Computed values

* individual Cu ad-atom on Cu(111) whose topmost layer has one in four atoms replaced by Ta: transition-state theory on r2SCAN+rVV10 (remark: not checked against measurements; the added element's arrangement is assumed) adatom hop rate per path along the easy diffusion direction at 25 °C 570000 s⁻¹, adatom hop rate per path along the easy diffusion direction at 100 °C 1.3e+07 s⁻¹, adatom hop rate per path along the easy diffusion direction at 250 °C 4.5e+08 s⁻¹, adatom hop rate per path along the easy diffusion direction at 400 °C 3.2e+09 s⁻¹